{"compound": "freestanding (101)-oriented tetragonal HfO₂ (P42/nmc) thin film with a thickness of 6 cation layers", "system": "indexed on a 3.6 × 3.6 × 5.2 Å cell, bare, doped with 1 Ti for Hf per 45 Å² cell, dopants in the outermost cation layer", "method": "LDA on r²SCAN+rVV10 geometries", "remark": "not checked against measurements; includes the doped film's leaving its phase", "E_sol (from rutile TiO₂, releasing m-HfO₂) [eV per Ti]": -0.303, "change in vacuum-level discontinuity on dopant incorporation (surface near the dopants minus remote surface) [eV]": 2.18}
{"compound": "unsupported (1̄11) nanosheet comprising 6 cationic layers of m-ZrO₂ (P21/c)", "system": "bare, doped with 1 Ti for Zr per 44 Å² cell, dopants in the second cation layer", "method": "r²SCAN+rVV10", "remark": "not checked against measurements", "E_sol (from rutile TiO₂, releasing m-ZrO₂) [eV per Ti]": 0.398, "change in vacuum-level discontinuity on dopant incorporation (surface near the dopants minus remote surface) [eV]": 0.03}